Calculated properties

With RPBE//r2SCAN+rVV10, we obtain for the reaction HCl(g) → Cl(surface) + 1/2 H2(g) on initially unpassivated InP(110) with chlorine adsorbed to an areal density of 2.7 atoms/nm² (1.47 nm² cell) (remark: r2SCAN+rVV10 missed its lab check on metals; a rebuilt layer, which a real surface needn't reach) a mean ΔE_rxn from zero up to this coverage of -0.71 eV.
Calculations on a bilayer of GaSe-type GaInS2 (S-In-Ga-S from the bottom) on GaSe sliding from AbbA BccB to AbbA CaaC stacking (sites lettered from the bottom, anions in capitals, strained to a common lattice) with optB86b-vdW (remark: not checked against measurements; sensitive to the choice of valence shells) yield an interlayer binding energy (in AbbA CaaC stacking) of 19.12 meV/Å², a sliding barrier (out of AbbA CaaC stacking) of 15.78 meV per unit cell, a sliding barrier per area (out of AbbA CaaC stacking) of 1.297 meV/Å², a sliding barrier (out of AbbA BccB stacking) of 14.04 meV per unit cell and a peak interlayer shear stress (out of AbbA CaaC stacking) of 295 MPa.
With DFT-HSE06, we obtain for a pair made of Mg replacing Si and Al replacing Si in β-Si3N4 (charge 0, spin 1/2, about C1 symmetry, nucleus: N with 3 Si at 1.72 to 1.74 Å, 2.75 Å from the atom with the most spin, mean of 2 alike) a p-orbital spin population in the atom's PAW sphere of 0.021 electrons.
With rev-vdW-DF2//r2SCAN+rVV10, we obtain for the reaction Sc* + WCl6(g) → [1 W in Sc's place, with 3 Cl adsorbed]* + ScCl3(g) at a top Sc atom (originally bonded to 5 O) on bare bixbyite Sc2O3(111) (1.67 nm² cell) (remark: not checked against measurements) a reaction energy for the conversion step of -4.69 eV.